Simulation summary

## TaN (Fm-3m), randomly distributed Si_Ta substitutional defects, 2.9 defects per 100 lattice sites, i.e. 6% of the Ta sublattice
PBEsol results
remark: the perfect host distorts too
N(E_F): 0.30 states/(eV atom)

## amorphous InGaZnO4, Ga atom (bonded to 4 O; 3.92 Å from the defect) at interstitial H (charge -1; as a hydroxyl; nearest metals Zn at 2.3 Å, Ga at 2.5 Å, Zn at 2.8 Å, Ga at 2.9 Å and Ga at 3.2 Å)
LAK on r2SCAN geometries results
remark: such values missed their lab check; a learned potential made the glass; it may ionize in a larger cell; metals trap two of the electrons, and in HSE06 such forms are almost never as stable as charge +1; includes a lasting rearrangement of the glass
nuclear quadrupole coupling constant C_Q of ⁷¹Ga: 20.2 MHz

## amorphous InZnO_x (In/Zn = 2/1), O atom (bonded to 4 In; 3.80 Å from the defect) at interstitial H (charge -1; as a hydroxyl; nearest metals In at 2.5 Å, In at 2.8 Å, In at 2.8 Å, In at 3.1 Å and In at 3.4 Å)
LAK on r2SCAN geometries results
remark: such values missed their lab check; a learned potential made the glass; metals trap two of the electrons, and in HSE06 such forms are almost never as stable as charge +1; includes a lasting rearrangement of the glass
¹⁷O NMR quadrupolar coupling parameter C_Q: 1.77 MHz

## a-HfO₂ with a surface OH coverage of 6.7 per nm², tetrakis(ethylmethylamido)hafnium adsorbed on a full inhibitor layer of acetylacetone (enol) (bound by Hacac + OH* → C5H7O2* + H2O; 3.3 per nm²), less one molecule per cell,, cell footprint 1.19 nm²
ωB97M-V//r2SCAN+rVV10 results
remark: not checked against measurements; crowded by its periodic images; one patch of a glass that a learned potential made
molecular E_ads, negative for exothermic adsorption: -1.13 eV

## I2 adsorbed on NiSi(111) exposing both Ni and Si atoms
RPBE//rev-vdW-DF2 results
remark: the same calculation in rev-vdW-DF2 missed its lab check on binding energies; some starts fell apart, so it may be short-lived
adsorption Gibbs free energy ΔG_ads(T, p) at T = 200 °C and p = 10 Pa, harmonic approximation: 0.64 eV
adsorption Gibbs free energy ΔG_ads(T, p) at T = 300 °C and p = 10 Pa, harmonic approximation: 0.87 eV
adsorption Gibbs free energy ΔG_ads(T, p) at T = 400 °C and p = 10 Pa, harmonic approximation: 1.09 eV

## defect complex of Fe_Ga and H near the interface of amorphous Al₂O₃ on amorphous InGaZnO₄, depth in a-InGaZnO₄ = 2.3 Å, relative to interface 1
HSE06 results
remark: one site in one model
net spin magnetic moment in charge state +1: 5 Bohr magnetons
largest Hirshfeld atomic magnetic moment, on Fe, in charge state +1: 4.14 Bohr magnetons

## H-terminated GaN(0001), reaction H* + H* → H2(g) (recombinative desorption) at two neighbouring top atoms (Sc-H and Ga-H), H adatoms at 0.75 per surface atom, 1.05 nm² cell
transition-state theory on RPBE//r2SCAN+rVV10 results
remark: r2SCAN+rVV10 missed its lab check on barriers
log10 of the rate coefficient for crossing the barrier, in s⁻¹, at 700 °C: 8.6
log10 of the rate coefficient for crossing the barrier, in s⁻¹, at 900 °C: 9.4
log10 of the rate coefficient for crossing the barrier, in s⁻¹, at 1100 °C: 9.9

## Au (Fm-3m), cleavage along the (111) plane, fracture between adjacent planes of atoms initially 2.38 Å apart
r2SCAN results
rigid-body separation energy E_sep at a crack opening of 0.15 Å: 0.074 J/m^2
rigid-body separation energy E_sep at a crack opening of 0.3 Å: 0.232 J/m^2
rigid-body separation energy E_sep at a crack opening of 0.45 Å: 0.421 J/m^2
rigid-body separation energy E_sep at a crack opening of 0.6 Å: 0.610 J/m^2
rigid-body separation energy E_sep at a crack opening of 0.8 Å: 0.840 J/m^2
rigid-body separation energy E_sep at a crack opening of 1.05 Å: 1.079 J/m^2